compound, symmetry, method, formation enthalpy [eV atom⁻¹]
LaSbOSe2, P2/c, DFT (r2SCAN), -1.87